Computed values

Nb4InC2P (space group P-6m2, No. 187), S_P center, on 1 of 4 sublattice sites | rVV10 | substitution energy -0.34 eV
CuGa3Al2O8 (space group Imm2, No. 44), F_O center (next to 2 Al and 2 Ga), on 1 of 16 sublattice sites | SevenNet-0+D3(BJ) (machine-learned potential) | substitution energy 1.18 eV
NbS3-I (space group P-1), Si substituting for S (site 4 of 6), 1 in 24 | r2SCAN+rVV10 | substitution energy 2.94 eV
YRh2GaSi (space group P4/nmm, No. 129), Zr_Y center, on 1 of 8 sublattice sites | PET-OMat-S (machine-learned potential) | substitution energy 0.91 eV
Ti2Hf2MoC5 (space group R-3m, No. 166), Sc_Hf center, on 1 of 8 sublattice sites | HSE (remark: doubtful: it includes the strain energy of another functional's geometry) | substitution energy 0.46 eV
alpha-dimagnesium tricarbide, In_Mg center, on 1 of 16 sublattice sites | HSE | substitution energy 3.26 eV
Al4Zr2C5 (space group R-3m, No. 166), Au_Al center (site 1 of 2), on 1 of 12 sublattice sites | PET-OMat-S (machine-learned potential) | substitution energy 4.78 eV
SnGe5 (space group P21, No. 4), In_Ge center (site 5 of 5), on 1 of 20 sublattice sites | PET-OMat-S (machine-learned potential) | substitution energy 0.31 eV
Ru2ZnO6 (space group P42/mnm, No. 136), Mo_Ru center, on 1 of 8 sublattice sites | vdW-DF2 (remark: doubtful: it includes the strain energy of another functional's geometry) | substitution energy -3.87 eV
copper trifluoride (space group R-3c, No. 167), Au_Cu center, on 1 of 8 sublattice sites | PET-MAD-S 1.6 (machine-learned potential) | substitution energy 1.71 eV
sodium metaniobate (space group R3c, No. 161), Cd_Na center, on 1 of 8 sublattice sites | MS-PBEl (remark: doubtful: it includes the strain energy of another functional's geometry) | substitution energy 3.26 eV
ScAgP2O7 (space group C2, No. 5), As_P center, on 1 of 6 sublattice sites | DFT-LDA (remark: doubtful: it includes the strain energy of another functional's geometry) | substitution energy 4.39 eV
HgZnC4N4S4 (space group P1, No. 1), As_S center, on 1 of 8 sublattice sites | GGA-PBEsol (remark: doubtful: it relaxed to a cell whose proportions differ from the given one's by over 8%) | substitution energy 1.65 eV
MoAl5 (space group R-3c, No. 167), Si_Al center (next to 9 Al and 3 Mo), on 1 of 40 sublattice sites | HSE | substitution energy 0.77 eV
A15 trichromium silicide, In_Si center, on 1 of 8 sublattice sites | SCAN (remark: doubtful: it includes the strain energy of another functional's geometry) | substitution energy 3.28 eV
cadmium germanium diphosphide chalcopyrite, Bi_P center, on 1 of 16 sublattice sites | HSE (remark: doubtful: it includes the strain energy of another functional's geometry) | substitution energy 1.18 eV